Simulation summary

Q: What does PBE0-D3(BJ) give for the gas-phase reaction AlH2Br → AlHBr + H?
A: The Al-H bond length to the leaving ligand in the reactant is 1.574 angstrom, the sum of Wiberg-Mayer bond orders to the leaving ligand is 0.90, the reciprocal of the compliance constant of the bond that breaks is 220 N/m, the net Bader charge on the leaving group in the reactant is -0.72 e and the electronic dissociation energy to frozen fragments is 342 kJ/mol.

Q: What does PBE0-D3(BJ) give for the gas-phase reaction AlH2(OiPr) → AlH(OiPr) + H?
A: The Al-H bond length to the leaving ligand in the reactant is 1.584 angstrom, the sum of Wiberg-Mayer bond orders to the leaving ligand is 0.89, the reciprocal of the compliance constant of the bond that breaks is 211 N/m, the net Bader charge on the leaving group in the reactant is -0.74 e and the electronic dissociation energy to frozen fragments is 348 kJ/mol.

Task: estimate the PBE0-D3(BJ) result for the gas-phase reaction AlH2Et → AlHEt + H.
Answer: Al-H bond length to the leaving ligand in the reactant 1.591 angstrom, sum of Wiberg-Mayer bond orders to the leaving ligand 0.92, reciprocal of the compliance constant of the bond that breaks 205 N/m, net Bader charge on the leaving group in the reactant -0.74 e and electronic dissociation energy to frozen fragments 348 kJ/mol